Calculated properties

r²SCAN gives a (100)-oriented surface of K2 Pd1 Te2 [Immm] (film 10.0 angstroms in thickness) (remark: doubtful) a work function Φ of 3.47 eV.
PET-OMAD-S (machine-learned potential) gives the (001) surface of Ti2VC2 [C2/m] (5.5 Å film) a surface energy of 2.43 J/m2.
r²SCAN+rVV10 predicts that Hf1 Nb2 Te6 [C2/m] has a density of states within about 0.2 eV of the Fermi energy of 0.508 states/eV per atom.
r²SCAN predicts that Mg2Ge2Se3Te3 [Cm] has a volume per atom of 27.7 Å³/atom.
r²SCAN+rVV10 predicts that a neutral W monovacancy (v$_{\mathrm{W}}$) (next to 6 Te) in S5 Te3 V2 W2 [P3m1] (supercell size: 36 atoms, reference: pure elements) (remark: doubtful: it includes the strain energy of another functional's geometry) has a ΔE$_{f}$ of 2.45 eV.
GGA-PBEsol gives C4 Hf1 Mo2 N2 Ti3 [C2] (remark: doubtful: the cell and its end members may not have kept one structure) a mixing energy relative to Hf$_{2}$MoC$_{2}$N and Ti$_{2}$MoC$_{2}$N in the Imm2 structure of 9.348 meV per atom.
HSE predicts that a (100)-oriented surface of Ba1 O3 Pd1 [C2/m] (film 9.7 angstroms in thickness) has a calculated E$_{g}$ of 3.31 eV.
r²SCAN+SOC gives Ba1 Cu2 Si1 [Pmmn] a density of states within about 0.2 eV of the Fermi energy of 0.337 states/eV per atom.
HSE gives Al6 Ta1 V1 [P4/mmm] a density of states within about 0.4 eV of the Fermi energy of 0.116 states/eV per atom.
HSEsol predicts that a neutral Ti-on-Al antisite (next to 10 Al and 2 Ti) in TiAl7 [Fm-3m] (32-atom cell) has a density of states within about 0.4 eV of the Fermi energy of 0.463 states/eV per atom.
LDA predicts that a neutral F monovacancy (V$_{\mathrm{F}}$) in F2 H1 Li1 [R$\bar{3}$m] (simulation box of 32 atoms) has a total magnetic moment per cell of 1 μ_B and a largest atomic spin magnetic moment of 0.199 μ_B.
HSE gives a (110)-oriented surface of Au1 Bi1 Ca2 [Fm$\bar{3}$m] (film 7.9 angstroms in thickness) (remark: doubtful) a work function Φ of 3.15 eV.
HSEsol predicts that Ag substituting for Cu in stannite Cu2CdSiTe4 [I-42m] (1 in 8) has a calculated maximum gap around the Fermi energy of 1.184 eV and a calculated ε(lowest unoccupied) − ε(highest occupied) of 1.184 eV.
HSE gives a (11$\bar{2}$0)-oriented surface of La1 Se1 Sr1 Te1 [R3m] (film 8.8 angstroms in thickness) a calculated E$_{g}$ of 0.00 eV.
vdW-DF-C09 gives Rb2Li2ZnCdSe4 [C222] a direction-averaged hole mass m$_{h}$ (harmonic mean) of 0.499 m₀ and a mixing energy relative to RbLiZnSe$_{2}$ and RbLiCdSe$_{2}$ in the I$\bar{4}$m2 structure of -1.715 meV per atom.
GGA-PBEsol gives Mo4 Ta1 Ti1 W2 [R$\bar{3}$m] a K$_{0}$ of 262 GPa.
rev-vdW-DF2 gives PtPd3Te2Se6 [P1] a volume per atom of 21.3 Å³/atom.
r²SCAN gives Y substituting for Ca in CaCrF5 [C2/c] (1 in 4) a unit-cell edge length a of 8.993 Å, a lattice constant b of 6.437 Å, a unit-cell parameter c of 7.659 Å, an average distance from the dopant site to its 7 nearest neighbors of 2.245 Å and a ΔV$_{atom}$/V$_{atom}$ of 1.592 %.
HSE predicts that a S-on-F substitution (S$_{\mathrm{F}}$) (next to 1 Al) in Al1 F7 Mg1 Na2 [Imma] (1 in every 28 substituted) has a unit-cell edge length a of 7.131 Å, a lattice constant b of 10.04 Å, a unit-cell parameter c of 7.504 Å, an average distance from the dopant atom to the nearest neighboring atom of 2.321 Å and a ΔV$_{atom}$/V$_{atom}$ of 3.232 %.
optPBE-vdW predicts that Sr2Pd3 [C2/c] has a density of states within about 0.4 eV of the Fermi energy of 0.320 states/eV per atom.
GGA-PBEsol gives Cd2 S1 Se4 Te1 Zn4 [Cm] a volume per atom of 24.7 Å³/atom.
r²SCAN+rVV10 gives neutral interstitial Sc (Sc$_{\mathrm{i}}$) in Br2 Cl1 Sc2 [C2/m] (supercell size: 30 atoms, reference: pure elements) a ΔE$_{f}$ of 0.97 eV.
GGA-PBEsol gives a neutral S interstitial in Mg2Cd5STe6 [Cm] (28-atom cell) a max. displacement of host atoms of 1.123 Å.
HSE predicts that a (100)-oriented surface of Ir1 La4 Ru1 [Cmmm] (film 18.8 angstroms in thickness) has a work function Φ of 2.62 eV.
HSE03 gives Al3 Ga5 N7 P1 [P3m1] a calculated ε(lowest unoccupied) − ε(highest occupied) of 0.000 eV.
MS-PBEl predicts that a neutral H interstitial defect (H$_{\mathrm{i}}$) in Al1 Cu7 [Fm$\bar{3}$m] (Al-rich case, periodic cell with 32 atoms) (remark: doubtful: it includes the strain energy of another functional's geometry) has a ΔE$_{f}$ of 0.67 eV.
r²SCAN+D3(BJ) gives a neutral Mo vacancy (site 2 of 2) in Ta2Mo2S7Te [P3m1] (36-atom cell) a density of states within about 0.4 eV of the Fermi energy of 0.420 states/eV per atom.
HSE gives a (110)-oriented surface of Ni1 Ti2 [I4/mmm] (film 12.6 angstroms in thickness) (remark: doubtful: it includes the strain energy of another functional's geometry) a surface energy of 2.10 J/m2.
HSE gives a neutral Si monovacancy (V$_{\mathrm{Si}}$) in Co1 Si1 Sr1 [P4/nmm] (simulation box of 24 atoms) a density of states within about 0.4 eV of the Fermi energy of 0.460 states/eV per atom.
LDA gives a nanosheet of S3 Te1 W2 [C2/m] (3-layer-thick film) (remark: doubtful) a VBM depth below vacuum of 5.32 eV.
r²SCAN predicts that a (11$\bar{2}$0)-oriented surface of C2 In1 Si1 Ti4 [P$\bar{6}$m2] (film 6.1 angstroms in thickness) has a surface energy of 2.35 J/m2.
r²SCAN+rVV10 gives Nb substituting for Mo in W2MoTe6 [P-6m2] (1 in 4) (remark: doubtful) a unit-cell parameter c of 21.97 Å.